Computed values

| Formula | System | Functional | Remark | Infrared intensity (per cell, summed over both in-plane directions) [km/mol] |
|---|---|---|---|---|
| α-cristobalite SiO2(101) with 4.9 single silanols per nm² | band of the bend of OH bonded to Hf and Si (one mode per cell) at the reacting site before the step O-HfCl3* + iPrOH → O-HfCl2(OiPr)* + HCl (earlier: HfCl4 binds at O-H and loses Cl as HCl), 1.6 nm² cell | GGA-PBEsol | not checked against measurements; rough, from few k-points | 89 |